According to r2SCAN, P replacing La in C-type lanthanum oxide (at the 8a Wyckoff position with 6 O nearest neighbours, average distance 2.45 Å) has a d_min(P–O), q = +2 of 1.54 Å, a displacement of P from the lattice site in charge state +2 of 0.77 Å, a d_min(P–O), q = 0 of 1.64 Å and a displacement of P from the lattice site in charge state 0 of 0.71 Å.